[r²SCAN] chalcopyrite InAgS₂ (I4̄2d, no. 122): energy of formation = -0.58 eV per atom
[HSE06] orthorhombic PtPdV (Pmmm, no. 47), 1:1 superlattice: energy of formation = -0.50 eV per atom
[LDA] monoclinic Sn₂Cu₂Ca (C2/m, no. 12) (remark: doubtful: it includes the strain energy of another functional's geometry): energy of formation = -0.36 eV per atom
[r²SCAN] L12 Co₃Ti (Pm3̄m, no. 221) (remark: doubtful): energy of formation = -0.19 eV per atom
[HSE06] monoclinic ZnCaP (C2/m, no. 12): energy of formation = -0.83 eV per atom
[PBEsol] tetragonal GaInHgS₄ (I4̄, no. 82), 1:1 superlattice: energy of formation = -0.52 eV per atom
[RPA@r2SCAN] cubic RuKO₃ (Pm3̄m, no. 221): energy of formation = -1.21 eV per atom
[LDA] tetragonal Ni₃CoGe₂ (P4mm, no. 99) (remark: doubtful: it includes the strain energy of another functional's geometry): energy of formation = -0.22 eV per atom